Computed values

Cr replacing C (Cr_C) in 4H-silicon carbide (4H polytype, quasi-cubic (k) C site, charge +1, 3 unpaired electrons, Cr relaxed off the site, like an interstitial beside a vacancy, no free-carrier scattering, 1e20 defects/cm³, averaged over directions) was studied in HSE06 (partly with r2SCAN force constants) + T-matrix and Boltzmann transport (remark: the same calculation in r2SCAN missed its lab check on dopants that give free carriers; the defect's scattering is probably a little low; leaves out scattering by the defect's spin or reorientation; from a small supercell, whose images affect the defect strongly), where its reduction in lattice thermal conductivity at 300 K equals 66 % and its defect-induced thermal resistivity at 300 K equals 4.2 m K/kW.